DFT results

InP (F-43m) at a substitutional Si doping level of 6.1×10²⁰ cm⁻³ (In-site dopant fraction x = 3.12%), neutral dopants in a periodic supercell, lattice constants fixed at the undoped r2SCAN+rVV10 values, without SOC; TASK on r2SCAN geometries (remark: not checked against measurements; the band is ill-defined at some k-points; the Fermi level is uncertain; the sampled k-points may miss some valleys); electron Fermi energy referenced to the conduction band edge 0.767 eV
α-quartz O2Si (P3221, No. 154), pair made of a substitutional As impurity at the Si site and a substitutional Zr impurity at the Si site, charge +1, atom: Zr with 4 O at 1.92 to 2.02 Å, part of the defect; PBEsol ΔSCF on r2SCAN geometries (remark: such values missed their lab check, which had only other elements); ΔEB(Zr 3d) relative to Zr_Si (q = 0) 1.12 eV
amorphous SiOC (9 at.% C, no H, modeled as Si42C10O64), one N2 molecule, TS at one cell's bottleneck, 6 Si/1 C/5 O ring, center 1.73 Å from nearest undisplaced glass atom, min. contact N–O 2.29 Å; r2SCAN+rVV10 (remark: the glass is a bond-switching model; for the intact gas, which may also react with the glass); largest harmonic wavenumber of the guest species with the host immobilized 2470 cm⁻¹; 2nd highest guest harmonic frequency in the frozen-host approximation 380 cm⁻¹; harmonic wavenumber ν̃ of the 3rd highest guest mode in a rigid glass matrix 340 cm⁻¹; guest harm. vib. freq. (4th highest, glass fixed) 320 cm⁻¹; guest harm. vib. freq. (5th highest, glass fixed) 140 cm⁻¹
orthorhombic Ba2Cu3P4 (Ibam, No. 72), geometry optimized at the r²SCAN level, axis convention c < a < b; r2SCAN + Boltzmann transport with a constant relaxation time (remark: this method missed its lab check on Hall coefficients for a constant mean free path); low-field ordinary Hall constant at 295 K for a field applied along the a direction (positive if hole-like) 7.58 ×10⁻¹⁰ m³/C; ordinary Hall coefficient R0 at 295 K in a weak field parallel to b (negative for electron-like carriers) 10.2 ×10⁻¹⁰ m³/C; ordinary weak-field Hall coefficient at 295 K with the field along the c axis (negative for electron-like carriers) 10.4 ×10⁻¹⁰ m³/C; 295 K ordinary Hall coeff. (low field, avg. over directions, − for electrons, + for holes) 9.38 ×10⁻¹⁰ m³/C
clean (111) facet of Cu, H2O adsorbed on a full inhibitor layer of trichloro(propyl)silane (bound by Si(nPr)Cl3 → SiC3H7Cl2* + Cl*; 2.0 per nm²), 1.48 nm² surface unit cell; rev-vdW-DF2//r2SCAN+rVV10 (remark: r2SCAN+rVV10 missed its lab check on layers' densities and losses; includes a rearrangement of the surface); molecular E_ads, negative for exothermic adsorption -0.30 eV
L12 AlNi3; RPBE//rev-vdW-DF2 (remark: not checked against measurements); temperature-dependent free energy of formation evaluated at 200 °C in the harmonic approximation -0.411 eV per atom; temperature-dependent free energy of formation evaluated at 300 °C in the harmonic approximation -0.410 eV per atom; temperature-dependent free energy of formation evaluated at 400 °C in the harmonic approximation -0.409 eV per atom
cubic Al2Au (Fm-3m, No. 225), V_Au–H complex, nearest neighbors of H: 4 Al; RPBE on rescaled r2SCAN geometries (remark: not checked against measurements); ZPE-uncorrected E_bind(H_i–vacancy) with attraction taken as positive 0.86 eV; H–vacancy binding energy (relative to interstitial H, positive for attraction, with r2SCAN ZPE correction) 0.95 eV
Zn at the Σ7 (21-30)[0001] STGB in hcp Ru, with 1.64 solute atoms per square nanometre; RPBE (remark: the same calculation in r2SCAN missed its lab check); lowest segregation energy E_seg,min with respect to the most stable solute site in bulk Ru (negative if bound) -0.92 eV